DFT results

PbSnS2 (C2/m), (010) surface, 16.4 Å film
functional: DFT (PBEsol)
remark: doubtful: the cells may differ in a second way, such as a distortion that only some of them made, so their differences needn't come from the stated change
E$_{vac}$ − E$_{CBM}$: 3.8 eV

hexagonal LaNi$_{2}$Ga (#194)
functional: hybrid DFT (HSE06)
computed energy gap: 0.0 eV

monoclinic Ge$_{3}$Si$_{8}$C (#8), neutral vacant Ge site (next to 1 C), 36-site supercell
functional: DFT (r2SCAN)
remark: doubtful: the result may have an error that comes from the set-up or the analysis
avg. 1NN radial relaxation around the defect (+ outward, − inward): 0.435 angstrom

HfTiO4 (Pnc2)
functional: GW (G₀W₀@HSE06)
computed widest band gap in the vicinity of the Fermi level: 5.436 eV
computed occupied-unoccupied gap: 5.436 eV
measured: HfTiO4 (orthorhombic, Pbcn): optical gap 3.42 eV (film, as deposited, indirect allowed transition, XPS Hf:Ti 0.48:0.52, optical absorption)

monoclinic Sc$_{4}$BBrCl$_{4}$ (#12), neutral B antisite on the Cl site (4-fold site), 30-site supercell
functional: HISS
DOS within ~0.4 eV of E$_{F}$: 0.240 states/eV per atom

rhombohedral HfNb$_{4}$MoN$_{6}$ (#146), Hf-site W, 1/4 substitution
functional: DFT (r2SCAN)
DOS within ~0.4 eV of E$_{F}$: 0.145 states/eV per atom

Ti4AuAsN2 (P-6m2), Ge substituting for As, 1 in 4
functional: DFT (r2SCAN)
a: 3.085 angstrom
cell parameter along the c axis: 12.69 angstrom
average distance from the impurity site to the 6 nearest atoms: 2.616 angstrom
atomic volume change ΔΩ/Ω$_{0}$: -0.140 %

MgZn2SSe2 (P3m1), (11-20) surface, 8.0 Å film
functional: AM05
computed energy gap: 2.5 eV

tetragonal MnPt$_{4}$Pd$_{3}$ (#139)
functional: DFT (PBEsol)
atomic volume: 15 Å3/atom

monoclinic W$_{3}$VS$_{7}$Se (#6)
functional: PBEsol+DMFT
highest long-lived on-site d-electron moment in the paramagnetic (PM) phase: 0.285 μ_B
maximum instantaneous local moment of a d shell: 1.801 μ_B

tetragonal Y$_{2}$MnAsO$_{8}$ (#119), (100) face, film 3.5 angstroms in thickness
functional: HISS
largest on-site spin moment: 1.691 μ_B

tetragonal ordered Mg$_{0.2}$Cd$_{0.4}$Zn$_{0.4}$O (#119), neutral interstitial Li atom, pure-element reservoirs, 50-atom supercell
functional: r²SCAN+D3(BJ)
E$_{form}$: -1.3 eV

SrMgZnGa2 (I-4m2), (100) surface, 6.5 Å film
functional: DFT (r2SCAN)
work function: 3.6 eV

orthorhombic YAgSi (#62), (010) face, film 8.3 angstroms in thickness
functional: DFT (PBEsol)
DOS within ~0.2 eV of E$_{F}$: 0.433 states/eV per atom

trigonal NbTi$_{2}$SiC$_{4}$ (#156), (11$\bar{2}$0) face, film 4.9 angstroms in thickness
functional: DFT (r2SCAN)
average nearest-neighbour interatomic distance: 1.927 angstrom
slab thickness between the outermost nuclei: 3.349 angstrom
smallest interatomic separation: 1.807 angstrom

K2TeSe3 (P21/c), Sb substituting for Se (site 3 of 3), 1 in 12
functional: rVV10
net magnetic moment of the simulation cell (spin only): 1.006 μ_B
largest on-site spin moment: 0.116 μ_B